Calculated properties

| compound | symmetry | system | functional | substitution energy [eV] |
|---|---|---|---|---|
| Ta2Mo2SSe7 | Pm, #6 | tellurium-for-selenium substitution (TeSe) (site 4 of 7), site fraction 1/14 | rVV10 | 0.79 |